Calculated properties

orthorhombic TiSi$_2$C$_3$ (#44), (100) surface, film 9.4 angstroms in thickness
functional: HSE03
calculated energy gap: 1.43 eV

monoclinic ZnHg$_2$Cd$_2$S$_5$ (#8), (010) surface, film 6.1 angstroms in thickness
functional: hybrid DFT (HSE06)
ionization energy: 6.32 eV